Q: What does PBE give for MoTa2N3 in R32?
A: The DOS near EF (about ±0.4 eV) is 0.348 states/eV per atom.

Task: estimate the GLLB-SC result for ordered Cd0.75Zn0.25Te0.75Se0.25 in Amm2.
Answer: orientationally averaged effective hole mass (harmonic average) 0.215 m₀